Computed values

## C1 Hf1 N1 Nb1 in #160, (11-20) surface plane, film thickness 4.8 Å
DFT-PBEsol results
mean distance to the nearest neighbour: 2.151 Å
distance between the film's outermost nuclei: 3.231 Å
shortest distance between two atoms: 2.104 Å

## InBi in F-43m, (110) surface, 11.8 Å film
optB88-vdW results
ionization energy: 4.22 eV

## Al1 Ga1 N4 Sc2 in #8
DFT-PBE results
longitudinal speed of sound in a polycrystal: 8.653 km/s
transverse speed of sound in a polycrystal: 5.047 km/s
elastic Debye temperature: 763.8 K

## 3R-tungsten(IV) sulfide in #160, 2D sheet, 2 layers thick
PBE+D3(BJ) results
mean distance to the nearest neighbour: 2.409 Å
height between the outermost atoms: 9.219 Å
mean spacing of the layers: 6.066 Å